We ran DFT (PBEsol) on a (10-11) film of Zn2LaAs2 (about 10 Å thick, orientation given in the ordered crystal's axes, with magnesium in place of the outermost zinc) and found that its density of states within about 0.2 eV of the Fermi level is 0.451 states/eV per atom.

We ran r2SCAN meta-GGA on neutral antisite indium on the scandium sublattice (In_{Sc}) (site 4 of 4) in InSc4YN6 (space group P3m1) (pure-element reservoirs, 36-atom supercell) and found that its formation energy is 4.63 eV.

We ran HSE06 hybrid DFT on CaSrSe3S (space group Aem2) and found that its energy of mixing from SrCaSe4 and SrCaS4 in the P4/nbm structure is 13.67 meV/atom.

We ran r2SCAN meta-GGA on beryllium on the silicon site (Be_{Si}) in AlCo2Si2 (space group P-3m1) (with 16.7% beryllium) and found that its density of states within about 0.4 eV of the Fermi level is 0.511 states/eV per atom.

When BiCu3Se4 (space group Pmn21) is calculated with SevenNet-l3i5 (machine-learned potential), the formation energy is -0.20 eV/atom.

We ran DFT (PBEsol) on P substituting for Se (site 4 of 5) in Ge7SSe5Te (space group Cm) (1 in 15) and found that its lattice constant a is 6.815 Å, its lattice constant b is 3.900 Å, its lattice constant c is 22.94 Å, its mean distance from the doped site to its 6 nearest neighbours is 2.618 Å and its change in volume per atom is -1.759 %.

When neutral antisite indium on the zinc sublattice (In_{Zn}) in In5ZnRh2 (space group P42/m) (32-atom simulation cell) is calculated with r2SCAN meta-GGA, the density of states within about 0.4 eV of the Fermi level is 0.312 states/eV per atom.

When Cr5V3 (space group Cmmm) is calculated with HSE12s, the density of states within about 0.4 eV of the Fermi level is 0.607 states/eV per atom.